Simulation summary

We ran r²SCAN on orthorhombic AsS3Sc4 in Cmmm, No. 65 and found that its scandium 3d density of states at the Fermi energy per eV per scandium atom is 0.80, its arsenic 4s density of states at the Fermi energy per eV per arsenic atom is 0.003, its arsenic 4p density of states at the Fermi energy per eV per arsenic atom is 0.090 and its sulfur 3p density of states at the Fermi energy per eV per sulfur atom is 0.058.